Simulation summary

At the r²SCAN level, the (100) surface of PbTa2S4 (space group Pmc21) shows an E_vac − E_F of 3.77 eV.

At the r²SCAN level, the hexagonal NbN (10-11) surface (space group P-62m) shows an E_vac − E_F of 3.91 eV. As measured, NbN (phase not stated) has a work function of 3.92 eV.

At the r²SCAN+rVV10 level, the (121) surface of Hf2Zr4AgHg (space group Pmmm) shows an E_vac − E_F of 3.75 eV.

At the r²SCAN level, the tetragonal Ni₃Ru₂Al₆ (001) surface (space group I4/mmm) (no spin) shows an E_vac − E_F of 2.95 eV.

According to r²SCAN, the tetragonal ScRu₂Ga (221) surface (space group P4/mmm) has an E_vac − E_F of 3.94 eV.

At the r²SCAN+rVV10 level, the orthorhombic ZrGe (101) surface (space group Cmcm) shows an E_vac − E_F of 4.20 eV.

According to r²SCAN, the tetragonal Rh₂TiIn (110) surface (space group I4/mmm) has an E_vac − E_F of 3.92 eV.

At the DFT-LDA level, the (110) surface of TiAl2Ge (space group I4/mmm) shows an E_vac − E_F of 4.19 eV.

At the r²SCAN level, the monoclinic Sc₃C₂ (11-2) surface (space group C2/m) shows an E_vac − E_F of 3.33 eV.

At the r²SCAN level, the orthorhombic FeB (410) surface (space group Pnma) shows an E_vac − E_F of 5.04 eV.

At the r²SCAN level, the cubic NiCuZn₂ (331) surface (space group Fm-3m) (no spin) shows an E_vac − E_F of 4.59 eV.

At the r²SCAN level, the orthorhombic ZrNiB₂ (131) surface (space group Cmcm) (no spin) shows an E_vac − E_F of 4.26 eV.

At the r²SCAN level, the tetragonal Mn₂Pt₂SbSe (110) surface (space group P-4m2) shows an E_vac − E_F of 4.89 eV.

According to r²SCAN, the tetragonal PbY₂O₂ (103) surface (space group I4/mmm) has an E_vac − E_F of 3.33 eV.

At the r²SCAN level, the CrB-type NiB (130) surface (no spin) shows an E_vac − E_F of 5.32 eV.

According to r²SCAN, the monoclinic Co₂Ir₃ (112) surface (space group C2/m) has an E_vac − E_F of 5.23 eV.

At the r²SCAN+D4 level, the monoclinic TiTe₃ (101) surface (space group P2₁/m) shows an E_vac − E_F of 4.58 eV.

At the r²SCAN level, the monoclinic Sc₄SiTe₃ (010) surface (space group P2/c) shows an E_vac − E_F of 3.49 eV.

According to r²SCAN, the (21-30) surface of Hf5Sb3 (space group P63/mcm) has an E_vac − E_F of 4.20 eV.

According to r²SCAN, the monoclinic FePd₁₃ (110) surface (space group C2/m) has an E_vac − E_F of 4.81 eV.

At the r²SCAN level, the (110) surface of ZrMnAl (space group Cmcm) shows an E_vac − E_F of 3.81 eV.

At the r²SCAN level, the alpha-YAl₃ (10-10) surface shows an E_vac − E_F of 3.31 eV.

According to r²SCAN, the orthorhombic HfRu₂Ta₃O₁₂ (100) surface (space group Cmm2) has an E_vac − E_F of 5.26 eV.

At the r²SCAN+rVV10 level, the trigonal In₅Te (01-12) surface (space group P-3m1) shows an E_vac − E_F of 4.07 eV.